First-principles data

crystal & symmetry & method & excess of the least direct gap over the band gap by HSE06 with spin-orbit coupling [eV] & narrowing of HSE06's band gap by spin-orbit coupling [eV] \\
\hline
CaMg$_{2}$Bi$_{2}$ & No. 164 & HSE06 with spin-orbit coupling & 0.00 & 0.61 \\
Rb$_{6}$BaPb$_{8}$O$_{12}$ & No. 146 & HSE06 with spin-orbit coupling & 0.00 & 0.56 \\
KTl$_{5}$O$_{3}$ & No. 157 & HSE06 with spin-orbit coupling & 0.00 & 0.07 \\
zinc-blende GeSi & F-43m & HSE06 with spin-orbit coupling & 1.54 & 0.06 \\
AgCuSb2S4 & P21/m & HSE06 with spin-orbit coupling & 0.02 & 0.03 \\
SbP & No. 36 & HSE06 with spin-orbit coupling & 0.16 & 0.00 \\
GeTe & No. 36 & HSE06 with spin-orbit coupling & 0.23 & 0.13 \\
As1 Se2 Tl1 & Cc & HSE06 with spin-orbit coupling & 0.02 & 0.05 \\
BaMg$_{2}$Bi$_{2}$ & No. 164 & HSE06 with spin-orbit coupling & 0.00 & 0.64 \\
Rb2TiAs2 & Ibam & HSE06 with spin-orbit coupling & 0.00 & 0.00 \\